When Cs2NaCoH6 in P-3m1 is calculated with r2SCAN + SOC, the electronic band gap at the r2SCAN+SOC level is 2.31 eV.

When BaCa₂(PO₄)₂ in R3̄, rhombohedral is calculated with r2SCAN + SOC, the electronic band gap at the r2SCAN+SOC level is 6.42 eV.

When RbAgZrCl6 in P-31c is calculated with r2SCAN + SOC, the electronic band gap at the r2SCAN+SOC level is 2.68 eV.

When Rb₂TiSeS₂ in P1̄, triclinic is calculated with r2SCAN + SOC, the electronic band gap at the r2SCAN+SOC level is 1.59 eV.